| crystal | case | functional | remark | thermochemical threshold at 0 K [eV] |
|---|---|---|---|---|
| gas-phase dissociative ionization e⁻ + GaMe2(NC4H8) → GaMe2 + NC4H8⁺ (rearranged) + 2 e⁻ | ligand: pyrrolidino | ωB97M-V//ωB97X-D3(BJ) | not checked against measurements | 8.54 |
| reaction MoCl5(g) + e⁻ → MoCl4⁺(g) + Cl(g) + 2e⁻ | - | B2GP-PLYP-D3(BJ)//ωB97X-D3(BJ) | not checked against measurements | 10.62 |
| ion-pair production in the gas phase (e + WO(NH2)2 → W(NH2)2⁺ + O⁻ + e) | - | r2SCAN-D4//ωB97X-D3(BJ) | not checked against measurements | 12.99 |
| reaction SnHCl3(g) + e⁻ → SnHCl2(g) + Cl⁻(g) | - | B2GP-PLYP-D3(BJ)//ωB97X-D3(BJ) | not checked against measurements | 0.18 |
| gas-phase dissociative ionization e⁻ + ZnH(OtBu) → Zn(OtBu)⁺ + H + 2 e⁻ | - | ωB97M-V//ωB97X-D3(BJ) | not checked against measurements | 11.50 |
| gas-phase dissociative electron attachment e⁻ + LiMe → Li + CH3⁻ | - | CCSD(T)//ωB97X-D3(BJ) | not checked against measurements | 1.98 |
| the gas-phase dissociative ionization e⁻ + GeMe3(NEtMe) → GeMe3 + NEtMe⁺ (rearranged) + 2 e⁻ | - | ωB97M-V//ωB97X-D3(BJ) | not checked against measurements | 8.38 |
| gas-phase dissociative electron attachment e⁻ + BMe2(iPr) → BMe(iPr) + CH3⁻ | - | ωB97M-V//ωB97X-D3(BJ) | not checked against measurements | 4.43 |
| reaction PdBr2(g) + e⁻ → PdBr(g) + Br⁻(g) | - | CCSD(T)//ωB97X-D3(BJ) | not checked against measurements | -1.34 |
| gas-phase dissociative electron attachment e⁻ + SiHMe2Cl → SiHMe2 + Cl⁻ | - | r2SCAN-D4//ωB97X-D3(BJ) | not checked against measurements | 1.26 |
| gas-phase ion-pair formation e⁻ + nBuSH → CH3CH2CH2CHSH⁺ + H⁻ + e⁻ | parent molecule: 1-butanethiol | CCSD(T)//ωB97X-D3(BJ) | not checked against measurements | 9.98 |
| gas-phase dissociative ionization e⁻ + Al(acac)2 → Al(acac)⁺ + acac + 2 e⁻ | acac: acetylacetonato | r2SCAN-D4//ωB97X-D3(BJ) | not checked against measurements | 11.64 |
| AlF2(C2H4)⁻ formation by electron attachment to gas-phase AlF3(C2H4) with loss of a neutral fluorine atom | - | PBE0-D3(BJ)//ωB97X-D3(BJ) | not checked against measurements | 4.23 |
| the gas-phase dissociative electron attachment e⁻ + TiH(NHMe)3 → Ti(NHMe)3⁻ + H | - | B2GP-PLYP-D3(BJ)//ωB97X-D3(BJ) | not checked against measurements; a ground state's spin is unsure | 2.99 |
| gas-phase dissociative ionization e⁻ + Si(OH)2(OMe) → Si(OH)(OMe) + OH⁺ + 2 e⁻ | - | B2GP-PLYP-D3(BJ)//ωB97X-D3(BJ) | not checked against measurements | 16.33 |
| gas-phase dissociative electron attachment e⁻ + InMe(OEt) → InMe + OEt⁻ | - | r2SCAN-D4//ωB97X-D3(BJ) | not checked against measurements | 0.38 |
| OH⁻ + B(OH)2 fragmentation channel in DEA to gaseous B(OH)3 | - | r2SCAN-D4//ωB97X-D3(BJ) | not checked against measurements | 4.41 |
| TaCl3I⁻ formation by electron attachment to gas-phase TaCl4I with loss of a neutral chlorine atom | - | B2GP-PLYP-D3(BJ)//ωB97X-D3(BJ) | not checked against measurements | 1.79 |
| the gas-phase ion-pair formation e⁻ + ZnMe(hfac) → ZnMe⁺ + hfac⁻ + e⁻ | hfac: hexafluoroacetylacetonato | PBE0-D3(BJ)//ωB97X-D3(BJ) | not checked against measurements | 7.69 |
| the gas-phase dissociative ionization e⁻ + MoO2Br2 → MoOBr2 + O⁺ + 2 e⁻ | - | CCSD(T)//ωB97X-D3(BJ) | not checked against measurements; a large triples correction | 19.65 |
| C2H⁺ formation from an isolated C4H2 molecule (e⁻ + C4H2 → C2H + C2H⁺ + 2e⁻) | parent molecule: butadiyne | B2GP-PLYP-D3(BJ)//ωB97X-D3(BJ) | this method's mean absolute error is over its lab check's limit | 18.74 |
| gas-phase dissociative ionization e⁻ + ZnMe2(NMe3) → ZnMe2⁺ + NMe3 + 2 e⁻ | - | r2SCAN-D4//ωB97X-D3(BJ) | not checked against measurements | 9.15 |
| the gas-phase dissociative ionization e⁻ + ZnEt2(NH3) → ZnEt(NH3)⁺ + C2H5 + 2 e⁻ | - | ωB97M-V//ωB97X-D3(BJ) | not checked against measurements | 7.82 |
| the gas-phase dissociative ionization e⁻ + Ta(SiMe3)F4 → Ta(SiMe3)F3 + F⁺ + 2 e⁻ | - | r2SCAN-D4//ωB97X-D3(BJ) | not checked against measurements | 23.73 |